Calculated properties

amorphous HfO2 with 6.7 OH per nm², reaction [C4H9S]* + HfCpCl3 → Cl* + [C4H9S]Hf(C5H5)Cl2 (HfCpCl3 = trichloro(cyclopentadienyl)hafnium) at a full inhibitor layer of butanethiol (bound by BuSH + OH* → C4H9S* + H2O; 3.3 per nm²), 1.19 nm² cell, gas at 10 Pa by transition-state theory on rev-vdW-DF2//r2SCAN+rVV10 (remark: not checked against measurements; from a constrained structure, not a true saddle; in the adsorbed product the ligand only bridges to the surface; one patch of a glass that a learned potential made; the constraint may raise the top; the products lie above the transition state; with estimated vibrations) => log10 of the reverse rate constant in s⁻¹ at 250 °C 9.6
a-SiO₂ slab with 4.1 surface OH per nm², reaction O-H* + Y(MeCp)3 → O-Y(MeCp)2* + MeCpH (Y(MeCp)3 = tris(methylcyclopentadienyl)yttrium) at a full inhibitor layer of (dimethylamino)trimethylsilane (bound by SiMe3(NMe2) + H* → SiC3H9* + C2H7N; 2.8 per nm²), supercell area 1.45 nm², p_gas = 10 Pa by transition-state theory on HSE06-D3(BJ)//r2SCAN+rVV10 (remark: not checked against measurements; a product has no bond to the surface, and might desorb; a spectator ligand has slipped on or left its metal; one patch of a glass that a learned potential made; other bonds change too; the slab has a lower form; with estimated vibrations) => log10 of the reverse rate constant in s⁻¹ at 250 °C 5.7
(2×1)-reconstructed Si₀.₅Ge₀.₅(100) with each dimer atom capped by one H, reaction Ge-H* + MoOCl4 → Ge-MoOCl3* + HCl, supercell area 1.22 nm², p_gas = 10 Pa by transition-state theory on r2SCAN+rVV10 (remark: this method missed its lab check on sticking probabilities; one random arrangement of the alloy; with estimated vibrations) => log10 of the reverse rate constant in s⁻¹ at 250 °C 6.1, decadic logarithm of the reaction probability per incident molecule at 250 °C -4.7
bare WC(0001) with W termination, reaction Hf(NMe2)4 → C8H23HfN4* + H* (by C-H scission; Hf(NMe2)4 = tetrakis(dimethylamido)hafnium) at a full inhibitor layer of (dimethylamino)trimethylsilane (bound by SiMe3(NMe2) → SiC4H12N* + CH3*; 1.1 per nm²), supercell area 0.88 nm², p_gas = 10 Pa by transition-state theory on rev-vdW-DF2//r2SCAN+rVV10 (remark: not checked against measurements; from a constrained structure, not a true saddle; other bonds change too; with estimated vibrations) => log10 of the reverse rate constant in s⁻¹ at 250 °C 4.5